Calculated properties

* tetragonal NbHfY2Si2 in P-4m2: HSE06 density of electronic states g(E) within roughly 0.2 eV on either side of the Fermi level 0.499 states/eV per atom
* tetragonal Ti2SiC in P4/mmm, -1% uniaxial strain along [100]: LDA (remark: without LO-TO splitting) highest phonon wavenumber at q = 0 (without LO–TO splitting) 569 cm⁻¹
* tetragonal In2K3Br5 in I4/mmm: GGA-PBEsol C13 5.98 GPa, C33 41.21 GPa, C44 3.64 GPa, Hill-averaged Poisson ratio 0.317, longitudinal sound velocity vl (polycrystalline) 2.769 km s⁻¹, shear sound speed (polycrystalline) 1.434 km s⁻¹
* orthorhombic Si2Ge3C in Imm2: GGA-PBEsol (remark: without LO-TO splitting) highest phonon wavenumber at q = 0 (without LO–TO splitting) 644 cm⁻¹
* tetragonal GaIn4As4Sb in I-4m2, +1.5% biaxial strain in the (001) plane: PET-OMAD-S (machine-learned potential) E_strained − E_unstrained 2.470 meV atom⁻¹, average in-plane normal stress (+ tensile, − compressive) 0.905 GPa
* tetragonal PdMoTa4 in P4/mmm: r2SCAN+SOC density of electronic states g(E) within roughly 0.2 eV on either side of the Fermi level 0.856 states/eV per atom
* Mg2SiO4 in I-42d: r²SCAN ρ_calc 3.007 g/cm³, mean nearest-neighbour (NN) spacing 1.732 Å, lattice parameter a 6.928 Å, lattice parameter c 6.474 Å, closest interatomic contact involving magnesium 1.968 Å [experimental value: Mg2SiO4 (forsterite, Pnma): density = 3.2 g/cm³]
* L12 Co3V: r2SCAN+rVV10 density of electronic states g(E) within roughly 0.4 eV on either side of the Fermi level 0.783 states/eV per atom
* orthorhombic Bi2La3Te in Immm: GGA-PBEsol lowest zone-centre optic mode frequency (negative when imaginary) 48.83 cm⁻¹
* tetragonal SnAg2MgS4 in P-42m, -3% biaxial strain in the (001) plane: r²SCAN E_strained − E_unstrained 7.170 meV atom⁻¹, average in-plane normal stress (+ tensile, − compressive) -1.634 GPa
* trigonal ZrGeC2 in P3m1: PBEsol on HSE06 bands + spin-orbit coupling (remark: doubtful) hole mobility parallel to c at T = 300 K 3.788 cm2/V·s
* orthorhombic Pt2Ta in Cmcm: SOGGA density of electronic states g(E) within roughly 0.4 eV on either side of the Fermi level 0.489 states/eV per atom
* rhombohedral ZnCuSr2 in R3m, +3.6% uniaxial strain along [11-20]: HSE06 density of electronic states g(E) within roughly 0.2 eV on either side of the Fermi level 0.604 states/eV per atom, mean Fermi velocity ⟨vF⟩ 5.729 10⁵ m/s
* GaAlPAs in R3m: r²SCAN lowest zone-centre optic mode frequency (negative when imaginary) 78.28 cm⁻¹
* tetragonal Pt8Co in I4/mmm, at 10 GPa: r²SCAN (remark: without LO-TO splitting) highest phonon wavenumber at q = 0 (without LO–TO splitting) 205 cm⁻¹
* BaRuRhP2 in I-4m2: MS-PBEl density of electronic states g(E) within roughly 0.2 eV on either side of the Fermi level 0.328 states/eV per atom